Tc2SBr2Cl4 [C2/m], (203) surface by r2SCAN+rVV10 → surface energy 0.15 J/m^2
MnRhSi [Pnma], (210) surface by r2SCAN meta-GGA → surface energy 1.86 J/m^2
Ca2SnS4 [I-42d], (001) surface by r2SCAN+rVV10 → surface energy 0.71 J/m^2
Co3Se4 (111) [C2/c] by r2SCAN meta-GGA → surface energy 0.62 J/m^2
Sc6SbO12 (0001) [R-3] by r2SCAN meta-GGA → surface energy 0.88 J/m^2
MoMnC (111) [P2/m] by r2SCAN meta-GGA → surface energy 2.40 J/m^2
NaBaGeTaO6 [F-43m], (100) surface by r2SCAN meta-GGA (remark: may be polar) → surface energy 1.16 J/m^2
Ti2WB2C2 (10-13) [P-6m2] by r2SCAN meta-GGA → surface energy 2.54 J/m^2
Ag2SeO3 (100) [P21/c] by r2SCAN+rVV10 → surface energy 0.49 J/m^2
ferroelectric orthorhombic ZrO2 (110) by r2SCAN meta-GGA → surface energy 1.63 J/m^2 [observed: ZrO2 (phase not stated): mean surface energy = 0.6 J/m²]
LuCo3Cr4O12 [Im-3], (100) surface by r2SCAN meta-GGA → surface energy 2.28 J/m^2
Mg3Nb15Sn2 (105) [P-4m2] by r2SCAN meta-GGA → surface energy 1.97 J/m^2
Rh2MnSi (211) [Fm-3m] by r2SCAN meta-GGA → surface energy 1.96 J/m^2
low-cristobalite AlPO4 [C2221], (110) surface by r2SCAN meta-GGA → surface energy 0.93 J/m^2
Mn5PdPt4 (310) [P4/m] by r2SCAN meta-GGA → surface energy 2.01 J/m^2
Li3BaCuTe3 (101) [Pmm2] by r2SCAN+rVV10 → surface energy 0.46 J/m^2
CaMnO3 [Pnma], (210) surface by r2SCAN meta-GGA → surface energy 1.56 J/m^2
In2GePo (001) [I-42d] by r2SCAN+rVV10 → surface energy 0.65 J/m^2
C5H4 (20-3) [P21/m] by r2SCAN+rVV10 → surface energy 0.17 J/m^2
MgNbO3 [R3c], (01-12) surface by r2SCAN meta-GGA → surface energy 1.30 J/m^2
Zn2SeS (120) [Pna21] by r2SCAN meta-GGA → surface energy 0.43 J/m^2
NaMgScTe3 (0001) [R3m] by r2SCAN meta-GGA → surface energy 0.40 J/m^2
LiRhSn (0001) [P63/mmc] by r2SCAN meta-GGA (remark: perhaps lowered by a distortion) → surface energy 0.74 J/m^2
Mn2NbAl (111) [Fm-3m] by DFT (PBEsol) → surface energy 2.84 J/m^2